crystal; system; theory; remark; thermochemical onset at 0 K [eV]
F-loss channel forming PHF⁻ in DEA to gaseous PHF2; -; CCSD(T)//ωB97X-D3(BJ); not checked against measurements; 4.17
gas-phase dissociative ionization e⁻ + SiCl2(NMe3) → SiCl(NMe3)⁺ + Cl + 2 e⁻; -; CCSD(T)//ωB97X-D3(BJ); not checked against measurements; 10.23
gas-phase dissociative attachment (e + Co(SiH3) → SiH3 + Co⁻); -; B2GP-PLYP-D3(BJ)//ωB97X-D3(BJ); not checked against measurements; 1.64
gas-phase dissociative electron attachment e⁻ + Te(tBu)F → Te(tBu) + F⁻; -; PBE0-D3(BJ)//ωB97X-D3(BJ); not checked against measurements; 0.30
gas-phase dissociative ionization e⁻ + CH2=C=O → CO + CH2⁺ + 2 e⁻; parent molecule: ketene; PBE0-D3(BJ)//ωB97X-D3(BJ); -; 14.09
the gas-phase dissociative electron attachment e⁻ + TeF → Te + F⁻; -; B2GP-PLYP-D3(BJ)//ωB97X-D3(BJ); not checked against measurements; 0.08
gas-phase ion-pair formation e⁻ + Ir(iPr-amd) → Ir⁻ + iPr-amd⁺ (rearranged) + e⁻; iPr-amd: N,N'-diisopropylacetamidinato; r2SCAN-D4//ωB97X-D3(BJ); not checked against measurements; 7.30
ion-pair process e⁻ + Ru(C4H6)(CO)3 → [Ru(C4H6)(CO)2]⁻ + [CO]⁺ + e⁻ (gas phase); ligand: butadiene; B2GP-PLYP-D3(BJ)//ωB97X-D3(BJ); not checked against measurements; 14.54
the gas-phase dissociative ionization e⁻ + As(SiMe3)Cl2 → As(SiMe3)Cl⁺ (rearranged) + Cl + 2 e⁻; -; B2GP-PLYP-D3(BJ)//ωB97X-D3(BJ); not checked against measurements; 10.96
electron-impact ion-pair formation of Cr⁺ and I⁻ from gas-phase CrI; -; PBE0-D3(BJ)//ωB97X-D3(BJ); not checked against measurements; 6.70
gas-phase ion-pair formation e⁻ + AlH2(NMe3) → AlH2⁻ + NMe3⁺ + e⁻; -; ωB97M-V//ωB97X-D3(BJ); not checked against measurements; 7.75
electron-impact ion-pair formation from gas-phase Mo(O2CH) giving Mo⁺ + O2CH⁻; -; ωB97M-V//ωB97X-D3(BJ); not checked against measurements; 7.21
gas-phase dissociative attachment (e + Co(OH) → OH + Co⁻); -; PBE0-D3(BJ)//ωB97X-D3(BJ); not checked against measurements; 2.58
gas-phase ion-pair dissociation e⁻ + GaFBr2 → GaBr2⁺ + F⁻ + e⁻; -; ωB97M-V//ωB97X-D3(BJ); not checked against measurements; 9.57
Cl-loss channel forming NiCl(NH3)⁻ in DEA to gaseous NiCl2(NH3); -; ωB97M-V//ωB97X-D3(BJ); "not checked against measurements; a ground state's spin is unsure; spin-contaminated"; 3.06
dissociative electron capture by gaseous TeHBr to give TeBr + H⁻; -; B2GP-PLYP-D3(BJ)//ωB97X-D3(BJ); not checked against measurements; 1.94